DFT results

| Crystal | System | Method | Remark | Result |
|---|---|---|---|---|
| a-Al₂O₃ on a-InGa₃Zn₂O₈ | In atom (bonded to 6 O at 2.06 to 2.34 Å; 5.2 Å into the amorphous InGa3Zn2O8 from the interface) in a stack | HSE06 ΔSCF | atoms' shifts narrowly missed their lab check; one small model of the interface | In 3d binding energy shift relative to the average inside the amorphous InGa₃Zn₂O₈ -0.37 eV |
| amorphous In-Zn oxide (In:Zn = 5:1) | random atom, defect-free | LAK ΔSCF on r²SCAN geometries | not checked against measurements; a learned potential made the glass | avg. ΔBE(In 3d) (4 sites, vs. mean In BE of the defect-free film) 0.10 eV; shift in In 3d core-electron binding energy (ΔCEBE) from the In average of the film without defects, minimum of 4 sites 0.00 eV; highest In 3d core-level shift among 4 sites, relative to the mean In 3d binding energy of the defect-free film 0.33 eV; 1σ scatter in ΔEB(In 3d) over 4 sites 0.16 eV; avg. ΔBE(O 1s) (16 sites, vs. mean O BE of the defect-free film) 0.04 eV; shift in O 1s core-electron binding energy (ΔCEBE) from the O average of the film without defects, minimum of 16 sites -0.66 eV |
| amorphous In-Ga-Zn oxide (In:Ga:Zn = 2:1:3) | In atom (with a share of the trapped electrons; neighbours O at 2.16, 2.23, 2.27, 2.31 and 2.44 Å; nearest metal Zn at 2.71 Å; 1.89 Å from the defect) at an O vacancy (charge 0; the missing O was bonded to 2 In and 1 Zn; nearest metals Zn at 1.7 Å, In at 1.9 Å, In at 2.1 Å, In at 3.3 Å and Zn at 3.5 Å) | HSE06 ΔSCF on r²SCAN geometries | not checked against measurements; a learned potential made the glass; it may ionize in a larger cell | In 3d core-level binding energy shift relative to the In average in the defect-free film -0.47 eV |
| amorphous InGaZnO4 | In atom (with a share of the trapped electrons; neighbours O at 2.18, 2.19, 2.22, 2.25 and 2.48 Å; nearest metal In at 2.94 Å; 2.75 Å from the defect) at interstitial H (charge -1; as a hydroxyl; nearest metals Zn at 2.3 Å, Ga at 2.4 Å, Zn at 2.6 Å, Ga at 2.7 Å and Zn at 2.7 Å) | r²SCAN ΔSCF | not checked against measurements; a learned potential made the glass; the structure isn't a minimum in HSE06; it may ionize in a larger cell; metals trap two of the electrons, and in HSE06 such forms are almost never as stable as charge +1; includes a lasting rearrangement of the glass; without the cell's charged background, about 0.2 eV higher per unit of positive charge | In 3d core-level binding energy shift relative to the In average in the defect-free film -0.61 eV |
| amorphous multicomponent oxide with In, Ga and Zn cations in a mole ratio of 1:1:4 | In atom (with a share of the trapped electrons; neighbours O at 2.10, 2.20, 2.30 and 2.42 Å; nearest metal Zn at 2.58 Å; 3.84 Å from the defect) at interstitial H (charge -1; as a hydroxyl; nearest metals Zn at 2.4 Å, Zn at 2.5 Å, Ga at 2.5 Å, Ga at 2.8 Å and In at 3.2 Å) | r²SCAN ΔSCF | not checked against measurements; a learned potential made the glass; it may ionize in a larger cell; metals trap two of the electrons, and in HSE06 such forms are almost never as stable as charge +1; includes a lasting rearrangement of the glass; without the cell's charged background, about 0.2 eV higher per unit of positive charge | In 3d core-level binding energy shift relative to the In average in the defect-free film -0.49 eV |
| amorphous In₂O₃ | In atom (neighbours O at 2.09, 2.13, 2.21, 2.22 and 2.40 Å; H at 2.00 Å; nearest metal In at 3.35 Å; 2.0 Å from the defect) at interstitial H (charge -1; as H on metal; nearest metals In at 2.0 Å, In at 2.0 Å, In at 2.6 Å, In at 2.8 Å and In at 3.4 Å) | LAK ΔSCF on r²SCAN geometries | not checked against measurements; a learned potential made the glass; usually not the lowest form at this charge; without the cell's charged background, about 0.2 eV higher per unit of positive charge | In 3d core-level binding energy shift relative to the In average in the defect-free film -0.32 eV |
| amorphous indium zinc oxide with an atomic In:Zn ratio of 1:2 | In atom (neighbours O at 2.14, 2.17, 2.19, 2.24, 2.25 and 2.36 Å; nearest metal In at 3.13 Å; 2.77 Å from the defect) at interstitial H (charge +1; as a hydroxyl; nearest metals Zn at 2.3 Å, Zn at 2.4 Å, In at 2.4 Å, Zn at 2.4 Å and In at 2.8 Å) | HSE06 ΔSCF on r²SCAN geometries | not checked against measurements; a learned potential made the glass; without the cell's charged background, about 0.2 eV higher per unit of positive charge | In 3d core-level binding energy shift relative to the In average in the defect-free film 0.32 eV |
| amorphous multicomponent oxide with In, Ga and Zn cations in a mole ratio of 4:2:3 | In atom (neighbours O at 2.07, 2.08, 2.11, 2.12 and 2.25 Å; nearest metal Zn at 3.04 Å), defect-free, quenched sample 4 | HSE06 ΔSCF on r²SCAN geometries | not checked against measurements; a learned potential made the glass | In 3d core-level binding energy shift relative to the In average in the defect-free film 0.00 eV |
| amorphous In-Ga-Zn oxide (In:Ga:Zn = 10:1:1) | In atom (with a share of the trapped electrons; neighbours O at 2.07, 2.13 and 2.13 Å; H at 2.34 Å; nearest metal In at 2.97 Å; 1.66 Å from the defect) at an O vacancy holding one H (charge -1; as H on metal; the missing O was bonded to 3 In and 1 Zn; nearest metals In at 1.7 Å, In at 2.0 Å, In at 2.3 Å, In at 3.5 Å and In at 3.9 Å) | LAK ΔSCF on r²SCAN geometries | not checked against measurements; a learned potential made the glass; it may ionize in a larger cell; metals trap two of the electrons, and in HSE06 such forms are almost never as stable as charge +1; without the cell's charged background, about 0.2 eV higher per unit of positive charge | In 3d core-level binding energy shift relative to the In average in the defect-free film -0.32 eV |
| amorphous In-Ga oxide (In:Ga = 3:1) | In atom (neighbours O at 2.04, 2.13, 2.13, 2.16 and 2.20 Å; nearest metal Ga at 3.20 Å; 3.71 Å from the defect) at interstitial H (charge +1; as a hydroxyl; nearest metals In at 2.6 Å, In at 2.7 Å, In at 2.8 Å, Ga at 2.9 Å and In at 3.5 Å) | LAK ΔSCF on r²SCAN geometries | not checked against measurements; a learned potential made the glass; without the cell's charged background, about 0.2 eV higher per unit of positive charge | In 3d core-level binding energy shift relative to the In average in the defect-free film -0.04 eV |
| amorphous In-Ga-Zn oxide (In:Ga:Zn = 5:1:3) | In atom (neighbours O at 2.06, 2.15, 2.18 and 2.26 Å; H at 1.94 Å; nearest metal Ga at 2.95 Å; 1.94 Å from the defect) at an O vacancy holding two H (charge 0; as two H on metals; the missing O was bonded to 2 In and 1 Zn; nearest metals In at 2.1 Å, In at 2.1 Å, Zn at 2.2 Å, In at 3.2 Å and Zn at 3.2 Å) | LAK ΔSCF on r²SCAN geometries | not checked against measurements; a learned potential made the glass | In 3d core-level binding energy shift relative to the In average in the defect-free film 0.62 eV |
| amorphous In-Ga-Zn oxide (In:Ga:Zn = 1:3:6) | In atom (with a share of the trapped electrons; neighbours O at 2.09, 2.13, 2.31 and 2.32 Å; nearest metal Zn at 2.60 Å; 4.65 Å from the defect) at interstitial H (charge -1; as a hydroxyl; nearest metals Zn at 2.4 Å, Zn at 2.5 Å, Zn at 2.6 Å, Ga at 2.6 Å and Zn at 3.0 Å) | HSE06 ΔSCF on r²SCAN geometries | not checked against measurements; a learned potential made the glass; metals trap two of the electrons, and in HSE06 such forms are almost never as stable as charge +1; includes a lasting rearrangement of the glass; without the cell's charged background, about 0.2 eV higher per unit of positive charge | In 3d core-level binding energy shift relative to the In average in the defect-free film -0.77 eV |
| amorphous multicomponent oxide with In, Ga and Zn cations in a mole ratio of 5:1:6 | In atom (neighbours O at 2.02, 2.05, 2.13 and 2.13 Å; nearest metal Zn at 3.04 Å; 2.29 Å from the defect) at an O vacancy (charge +2; the missing O was bonded to 1 In, 1 Ga and 2 Zn; nearest metals Zn at 2.0 Å, Ga at 2.1 Å, In at 2.3 Å, Zn at 2.8 Å and Zn at 3.0 Å) | r²SCAN ΔSCF | not checked against measurements; a learned potential made the glass; without the cell's charged background, about 0.2 eV higher per unit of positive charge | In 3d core-level binding energy shift relative to the In average in the defect-free film 0.46 eV |
| amorphous multicomponent oxide with In, Ga and Zn cations in a mole ratio of 2:1:1 | In atom (with a share of the trapped electrons; neighbours O at 2.14, 2.19, 2.22, 2.29 and 2.53 Å; nearest metal Zn at 2.85 Å; 1.84 Å from the defect) at an O vacancy (charge 0; the missing O was bonded to 3 In and 1 Zn; nearest metals In at 1.8 Å, In at 2.0 Å, Zn at 2.1 Å, In at 2.6 Å and Ga at 3.3 Å) | r²SCAN ΔSCF | not checked against measurements; a learned potential made the glass | In 3d core-level binding energy shift relative to the In average in the defect-free film -0.56 eV |
| amorphous multicomponent oxide with In, Ga and Zn cations in a mole ratio of 1:2:1 | In atom (with a share of the trapped electrons; neighbours O at 2.10, 2.30, 2.37 and 2.59 Å; nearest metal In at 2.76 Å; 1.81 Å from the defect) at an O vacancy (charge 0; the missing O was bonded to 3 In; nearest metals In at 1.8 Å, In at 2.0 Å, In at 2.6 Å, Ga at 3.4 Å and Ga at 4.0 Å) | r²SCAN ΔSCF | not checked against measurements; a learned potential made the glass; includes a lasting rearrangement of the glass | In 3d core-level binding energy shift relative to the In average in the defect-free film -0.48 eV |
| amorphous In-Ga oxide (In:Ga = 2:1) | In atom (neighbours O at 2.02, 2.09, 2.10, 2.19 and 2.29 Å; nearest metal In at 3.22 Å; 2.44 Å from the defect) at an O vacancy (charge +2; the missing O was bonded to 1 In and 2 Ga; nearest metals Ga at 2.1 Å, In at 2.4 Å, Ga at 2.6 Å, In at 3.3 Å and In at 3.3 Å) | HSE06 ΔSCF on r²SCAN geometries | not checked against measurements; a learned potential made the glass; without the cell's charged background, about 0.2 eV higher per unit of positive charge | In 3d core-level binding energy shift relative to the In average in the defect-free film 0.11 eV |
| amorphous multicomponent oxide with In, Ga and Zn cations in a mole ratio of 3:1:2 | In atom (neighbours O at 2.06, 2.11, 2.15, 2.22 and 2.25 Å; nearest metal Zn at 3.21 Å), defect-free, quenched sample 5 | r²SCAN ΔSCF | not checked against measurements; a learned potential made the glass | In 3d core-level binding energy shift relative to the In average in the defect-free film 0.18 eV |
| amorphous multicomponent oxide with In, Ga and Zn cations in a mole ratio of 1:4:1 | In atom (neighbours O at 2.08, 2.13, 2.15, 2.21, 2.21 and 2.25 Å; nearest metal Ga at 2.82 Å), defect-free, quenched sample 2 | r²SCAN ΔSCF | not checked against measurements; a learned potential made the glass | In 3d core-level binding energy shift relative to the In average in the defect-free film -0.29 eV |
| amorphous In-Zn oxide (In:Zn = 1:1) | In atom (with a share of the trapped electrons; neighbours O at 2.22, 2.33 and 2.38 Å; nearest metal Zn at 3.20 Å; 1.74 Å from the defect) at an O vacancy (charge 0; the missing O was bonded to 2 In and 1 Zn; nearest metals In at 1.7 Å, Zn at 2.0 Å, In at 2.2 Å, In at 3.1 Å and Zn at 3.8 Å) | r²SCAN ΔSCF | not checked against measurements; a learned potential made the glass | In 3d core-level binding energy shift relative to the In average in the defect-free film -0.13 eV |
| amorphous Al2O3 on amorphous InGaZnO4 | In atom (bonded to 2 O at 2.15 to 2.18 Å and 1 Al at 2.68 Å; 1.3 Å from the defect's centre; 1.1 Å into the amorphous Al2O3 from the interface) at an O vacancy (charge 0; 2.0 Å into the amorphous Al2O3 from the interface) in a stack | r²SCAN ΔSCF on HSE06 geometries | atoms' shifts narrowly missed their lab check; one small model of the interface; includes a wider rearrangement of the stack; not converged with the cell's size | ΔBE (In 3d, same atom, with defect minus without) 0.02 eV |
| amorphous multicomponent oxide with In, Ga and Zn cations in a mole ratio of 3:2:1 | In atom (with a share of the trapped electrons; neighbours O at 2.16, 2.18, 2.21 and 2.37 Å; nearest metal In at 2.92 Å; 2.87 Å from the defect) at interstitial H (charge -1; as a hydroxyl; nearest metals Ga at 2.4 Å, In at 2.8 Å, In at 2.9 Å, In at 3.1 Å and Ga at 3.1 Å) | r²SCAN ΔSCF | not checked against measurements; a learned potential made the glass; metals trap two of the electrons, and in HSE06 such forms are almost never as stable as charge +1; includes a lasting rearrangement of the glass; without the cell's charged background, about 0.2 eV higher per unit of positive charge | In 3d core-level binding energy shift relative to the In average in the defect-free film -0.18 eV |
| amorphous indium gallium oxide with an atomic In:Ga ratio of 1:5 | In atom (with a share of the trapped electrons; neighbours O at 2.13, 2.14, 2.15, 2.24 and 2.49 Å; nearest metal Ga at 2.92 Å; 2.0 Å from the defect) at an O vacancy (charge 0; the missing O was bonded to 2 In and 2 Ga; nearest metals In at 2.0 Å, In at 2.0 Å, Ga at 2.1 Å, Ga at 2.5 Å and Ga at 3.1 Å) | r²SCAN ΔSCF | not checked against measurements; a learned potential made the glass | In 3d core-level binding energy shift relative to the In average in the defect-free film -0.68 eV |
| amorphous indium zinc oxide with an atomic In:Zn ratio of 1:3 | In atom (neighbours O at 2.11, 2.14, 2.15, 2.19 and 2.23 Å; nearest metal Zn at 3.05 Å; 1.65 Å from the defect) at an O vacancy (charge +2; the missing O was bonded to 2 In and 2 Zn; nearest metals In at 1.6 Å, Zn at 2.8 Å, In at 2.8 Å, Zn at 3.2 Å and Zn at 3.2 Å) | r²SCAN ΔSCF | not checked against measurements; a learned potential made the glass; includes a lasting rearrangement of the glass; without the cell's charged background, about 0.2 eV higher per unit of positive charge | In 3d core-level binding energy shift relative to the In average in the defect-free film 0.57 eV |
| a-HfO₂ on a-In₃GaZn₂O₈ | In atom (bonded to 6 O at 2.07 to 2.38 Å; 4.7 Å into the amorphous In3GaZn2O8 from the interface) in a stack | r²SCAN ΔSCF on HSE06 geometries | atoms' shifts narrowly missed their lab check; one small model of the interface | In 3d binding energy shift relative to the average inside the amorphous In₃GaZn₂O₈ 0.09 eV |